Computed values

tetragonal IrLaGe$_{3}$ (I4mm), r2SCAN structure | r2SCAN + spin-orbit coupling + Boltzmann transport with a constant mean free path (remark: the same calculation in r2SCAN missed its lab check) | apparent carrier density from the size of the mean Hall coefficient at 295 K: 3.68 ×10²² cm⁻³ | Hall mobility at 295 K per nm of mean free path: 0.734 cm²/(V s)
cubic RuLu (Pm$\bar{3}$m), r2SCAN structure | r2SCAN + Boltzmann transport with a constant mean free path (remark: this method missed its lab check) | apparent carrier density from the size of the mean Hall coefficient at 295 K: 5.78 ×10²² cm⁻³ | Hall mobility at 295 K per nm of mean free path: 1.54 cm²/(V s)
rhombohedral Ga$_{7}$Cs (R$\bar{3}$m), r2SCAN structure | r2SCAN + spin-orbit coupling + Boltzmann transport with a constant mean free path (remark: the same calculation in r2SCAN missed its lab check; so anisotropic that a polycrystal's value can lie far from the mean) | apparent carrier density from the size of the mean Hall coefficient at 295 K: 0.112 ×10²² cm⁻³ | Hall mobility at 295 K per nm of mean free path: 11.3 cm²/(V s)
hexagonal close-packed zirconium, r2SCAN structure | r2SCAN + spin-orbit coupling + Boltzmann transport with a constant mean free path (remark: the same calculation in r2SCAN missed its lab check) | apparent carrier density from the size of the mean Hall coefficient at 295 K: 3.93 ×10²² cm⁻³ | Hall mobility at 295 K per nm of mean free path: 1.10 cm²/(V s)